DFT results

| crystal | system | functional | remark | result |
|---|---|---|---|---|
| gas-phase dissociation SiMe(NHMe) → SiMe + NHMe | - | ωB97M-V//ωB97X-D3(BJ) | not checked against measurements | bond cleavage energy at 0 K 4.35 eV |
| the aqueous cleavage of the Si-N bond of Si(OH)3-NH2 (a cluster model of silicon nitride) by water | 3 further explicit waters, in pure water, associative path | PBE0-D3(BJ)/SMD//B3LYP-D4 | this method missed its lab check; the change with temperature is unreliable; ωB97M-V's Si-N barriers are far below those from measured etch rates | log10 of the per-bond transition state theory rate in s⁻¹ at 80 °C in pure H2O 4.5; log10 of the per-bond transition state theory rate in s⁻¹ at 160 °C in pure H2O 4.4 |
| amorphous In-Ga oxide (In:Ga = 1:1) | O atom (neighbours Ga at 1.92 Å (which has 5 O), In at 2.12 Å (5 O), In at 2.21 Å (6 O), In at 2.44 Å (4 O); 2.79 Å from the defect) at an O vacancy (charge +1; the missing O was bonded to 2 In and 1 Ga; nearest metals In at 2.1 Å, In at 2.3 Å, Ga at 3.3 Å, In at 3.4 Å and In at 3.6 Å) | DFT-r2SCAN | a learned potential made the glass; it may ionize in a larger cell; this form is never the stable one in HSE06 | local s spin magnetization inside the PAW sphere 0.015 electrons; l = 1 projected spin population in the atom's PAW augmentation sphere 0.039 electrons |
| elementary step CH2CH* → C2H2* + H* on Si-terminated MoSi2(10-11) (hexagonal phase) | - | RPBE//rev-vdW-DF2 | not checked against measurements | reaction energy relative to isolated adsorbed species, without coadsorbate interactions -0.13 eV |